Simulation summary

TASK predicts that O_i near the a-HfO2/a-Al2O3 interface (1.5 Å into the amorphous Al2O3 from interface 1, bonded to 2 O at charge +2, bonded to 2 Al + 1 Hf at charge -2) (remark: one site in one model; a metastable level in HSE06; the glass itself may hold the carrier; not converged with the cell's size; the same calculation in HSE06 missed its lab check) has a (-1/-2) charge transition level above the a-HfO2 VBM of 0.65 eV.

DFT (r2SCAN) predicts that O_i near the a-HfO2/a-SiO2 interface (5.3 Å into the amorphous HfO2 from interface 1, bonded to 2 O at charge +2, bonded to 3 Hf at charge -2) (remark: one site in one model; a metastable level in HSE06; the glass itself may hold the carrier; the defect moves or rebonds away from this site; not converged with the cell's size; the same calculation in HSE06 missed its lab check) has a (+1/0) charge transition level above the a-HfO2 VBM of 0.20 eV.

hybrid DFT (HSE06) predicts that interstitial H near the interface of HfO2 on Si(001) (0.1 Å into the amorphous HfO2 from interface 2, the lower (001) face of Si against HfO2, bonded to 2 Si at charge +1, bonded to 1 Si at charge -1) (remark: one site in one model; a metastable level; its rebonding leaves an atom further out short of a bond; this method missed its lab check) has a (0/-1) charge transition level above the a-HfO2 VBM of 3.02 eV and a trap depth below the conduction band of amorphous HfO2, 0/-1 transition of 2.53 eV.